{"formula": "Ni₂ScSbO₆", "sg": "R3, No. 146", "xc": "r2SCAN+U", "basal-plane hole effective mass [m₀]": 7.4, "hole effective mass along the c axis [m₀]": 4.5}
{"formula": "Al₃BC₃", "sg": "P6₃/mmc, No. 194", "xc": "DFT (r2SCAN)", "basal-plane hole effective mass [m₀]": 1.7, "hole effective mass along the c axis [m₀]": 0.90}
{"formula": "ordered Ba₀.₆Sr₀.₄Cl₂", "sg": "R3̄m, No. 166", "xc": "r2SCAN+rVV10", "basal-plane hole effective mass [m₀]": 2.8, "hole effective mass along the c axis [m₀]": 34}
{"formula": "C₄H₄N₆O₄", "sg": "P2₁/c, No. 14", "xc": "r2SCAN+rVV10", "hole effective mass perpendicular to the bc plane [m₀]": 2.9, "b-axis hole mass mh,b [m₀]": 3.2, "hole effective mass along the c axis [m₀]": 3.6}
{"formula": "cesium praseodymium zirconium selenide Cs₂Pr₂ZrSe₆", "sg": "C2/m, No. 12", "xc": "r2SCAN+rVV10", "b-axis hole mass mh,b [m₀]": 0.50, "hole effective mass along the a axis [m₀]": 0.58, "hole effective mass perpendicular to the ab plane [m₀]": 15}
{"formula": "BaCaPa2O7", "sg": "I-4m2", "xc": "DFT (r2SCAN)", "basal-plane hole effective mass [m₀]": 1.1}
{"formula": "mercury manganese bromide HgMn₄Br₈", "sg": "R3̄m, No. 166", "xc": "r2SCAN+U+rVV10", "basal-plane hole effective mass [m₀]": 2.4, "hole effective mass along the c axis [m₀]": 0.73}
{"formula": "K₃Na₃N₂O₈", "sg": "Pbcn, No. 60", "xc": "DFT (r2SCAN)", "hole effective mass along the a axis [m₀]": 11, "b-axis hole mass mh,b [m₀]": 12, "hole effective mass along the c axis [m₀]": 14}